Within r²SCAN+rVV10, the reaction N-H* + HfBr4 → N-HfBr3* + HBr (first ligand exchange) on NH2/NH-terminated β-Si3N4(0001) (6.0 NH2 nm⁻², 6.0 NH nm⁻²) (1.50 nm² cell) is found to have a d_Hf-N (new bond, final state) of 2.06 Å.